AMSET (on r2SCAN's bands) gives AgZn2AlTe4 (space group I-42m, tetragonal) an electron mobility in the photodiode of 604.8 cm² V⁻¹ s⁻¹ and a mobility μp of holes in the photodiode material of 82.9 cm² V⁻¹ s⁻¹.